Zn(hfac)* → Zn* + hfac* over Cu(111), hfac being hexafluoroacetylacetonate, hfac: hexafluoroacetylacetonate
functional: optB88-vdW//rev-vdW-DF2
remark: the same calculation in rev-vdW-DF2 missed its lab check; only an estimate, as no saddle converged
intrinsic activation energy of the surface step, from the adsorbed reactant: 1.10 eV

wurtzite aluminum nitride, Ga–vacancy defect pair (Ga_Al–V_N), charge -2, spin 1/2, about Cs symmetry, nucleus: Al with 3 N at 1.99 to 2.01 Å, with the most spin
functional: PBEsol on HSE06 geometries
²⁷Al CQ: 5.04 MHz
Voronoi spin population of the atom: 0.198 electrons

wurtzite gallium(III) nitride (P6_3mc, #186), Ga-site Ag, charge 0, spin 1, about Cs symmetry, nucleus: Ga with 4 N at 1.94 to 1.95 Å, 1.94 Å from the atom with the most spin, mean of 2 alike, the lower in axial coupling's size of 2 such
functional: DD-PBE0 on HSE06 geometries
remark: the isotropic part lacks core polarization
isotropic hf interaction constant a of ⁶⁹Ga: -29.0 MHz
Ga-69 dipolar hyperfine constant A_dip (A∥ = A_iso + 2A_dip): -0.50 MHz

AlH surface species on a NiAl(100) slab with aluminum termination
functional: rev-vdW-DF2
shortest bond from adsorbate Al to surface Al: 2.68 Å
internal Al-H bond length of the adsorbate: 1.60 Å